Simulation summary

Compound & Space group & System & Theory & Remark & Result \\
\hline
PZT 50/50 & R3m & Pt incorporated on the Zr sublattice ($\mathrm{Pt_{Zr}}$) & r²SCAN with HSE06 band edges & a further charge may be stable & highest stable charge state 3 e; q$_{min}$ (lowest stable charge state) -4 e \\
V_Ga near the interface of SiO$_2$ on the polar faces of GaN & - & 0.6 Å into the GaN from interface 1 (Ga-face (0001) GaN against SiO$_2$), site bonded to 3 N + 1 O & DFT-HSE06 & one site in one model; a metastable level; a nearby site is lower; a lower state of another sort isn't counted; includes a wider rearrangement of the stack; the carrier is trapped on other atoms nearby; this method missed its lab check & E$_t$ − E$_v$ (0/-1), GaN 2.95 eV; conduction band minimum of GaN minus the (0/-1) charge transition level 0.27 eV; (0/-1) charge transition level above the VBM of amorphous SiO$_2$ 3.98 eV; (0/-1) charge transition level below the CBM of amorphous SiO$_2$ 3.49 eV \\
an O vacancy with added Cl near the interface of SiO2 on Si(001) (model 2) & - & 0.8 Å into the Si from interface 1 & TASK & one site in one model; shallow levels aren't counted; the passivant doesn't stay bonded at the defect & energetically favored charge state with E$_F$ at the VBM of silicon 1 e; stable charge state with the Fermi level at the conduction band minimum of Si -1 e \\
amorphous Al$_2$O$_3$ layer between (110)-oriented molybdenum electrodes with an additional 6.2 oxygen atoms per square nanometre & - & Al atom (bonded to 5 O at 1.81 to 1.94 Å; bonded to the added O; 2.6 Å into the amorphous Al2O3 from the electrode's outer plane) at interstitial O (1.1 Å outside the electrode's outer plane) in a stack & PBEsol ΔSCF on r²SCAN geometries & atoms' shifts narrowly missed their lab check; one small model of the interface; the stack has a lower, rebuilt form; the frozen core made Al's shifts 12% off in test molecules & defect-induced shift in the Al 2p binding energy of the same atom 0.00 eV; initial-state component of the Al 2p CLS vs. the same atom in the defect-free cell 0.09 eV; contribution of final-state screening to the aluminum 2p XPS shift compared with the same atom without the defect -0.09 eV \\
fluorinated bixbyite Y$_2$O$_3$(111) with 3.1 F/nm² & - & reaction YI3* → Y vacancy + YI3(g) at a top Y atom (originally bonded to 3 O and 3 F), surface area of 1.94 nm² per cell & rev-vdW-DF2//r²SCAN+rVV10 & not checked against measurements; a state may be metastable & E$_{des}$(etch product) 7.45 eV \\
clean amorphous Al$_2$O$_3$ surface & - & C atom (bonded to 2 C and O, and to O of the surface) of intact adsorbed acetylacetone (enol), adsorption density 0.90 nm⁻² & r²SCAN+rVV10 & one small patch, and a learned potential made the glass; at best metastable, as a reacted form is lower & d$_{min}$(C–C) 1.49 Å; longest C-C bond distance 1.51 Å; d_C-O 1.50 Å; C–O(surf) bond length 1.43 Å; perpendicular height above the outermost heavy atom of the adsorbate-free substrate 1.3 Å \\
reaction Al(C2H5)2(EtCp)* → Al(C2H5)2* + (EtCp)* on Al/Ru-terminated RuAl(110) & - & - & optB88-vdW//rev-vdW-DF2 & this method puts whole depositions too far uphill; an adsorbate's ring lies on the surface, and has nearly left its metal & ΔE$_{rxn}$ (species adsorbed separately) -0.29 eV \\
HZO & Pc & Ti-La pair ($\mathrm{Ti_{Hf}}$–$\mathrm{La_{Zr}}$), polar orthorhombic phase, Hf and Zr in alternate (001) planes, charge 0, spin 1/2, about C1 symmetry, nucleus: O with 2 Zr at 2.05 to 2.18 Å and 1 Hf at 2.11 Å, 2.62 Å from the atom with the most spin & PBEsol on HSE06 geometries & a lower, rearranged state exists & isotropic hyperfine interaction with the oxygen-17 nucleus -4.60 MHz; ¹⁷O anisotropic HFCC A$_{aniso}$ (A∥ = A$_{iso}$ + 2A_aniso) -10.7 MHz; Voronoi atomic spin population ρ 0.068 electrons \\